| Formula | Symmetry | Method | Remark | me* [m_e] |
|---|---|---|---|---|
| BeCd4SeTe4 | No. 119 | DFT (PBEsol) | - | 0.09 |
| ZrHf2N4 | No. 12 | r2SCAN meta-GGA | - | 0.60 |
| Ga2MgSeSTe2 | No. 1 | r2SCAN+rVV10 | doubtful | 0.25 |
| TaCs2OBr4Cl | No. 107 | r2SCAN meta-GGA | doubtful | 1.32 |
| AuAgBaS2 | No. 67 | optPBE-vdW | - | 0.44 |
| SnCdK2S4 | No. 82 | mBEEF | - | 0.45 |
| Fr4SeS5 | Cm | r2SCAN+D3(BJ)-ATM+SOC | - | 0.64 |
| In2BAl2N5 | No. 160 | DFT (PBEsol) | - | 0.18 |
| Ag4KCsRb2S4 | No. 12 | DFT (PBEsol) | - | 0.08 |
| PbSnSi2O8 | No. 35 | r2SCAN meta-GGA | - | 0.26 |
| Li4PbSb2 | R-3m | r2SCAN+rVV10 | - | 0.22 |
| LaBr2Cl | No. 63 | HISS | - | 1.77 |
| Rb2CsTeF | No. 123 | r2SCAN meta-GGA | - | 0.28 |
| ScYF6 | No. 225 | r2SCAN+D3(BJ)-ATM | doubtful | 2.09 |
| AuSr2P | No. 225 | DFT (PBEsol) | - | 0.13 |
| GaSb2O4Br | No. 123 | DFT-LDA | - | 0.26 |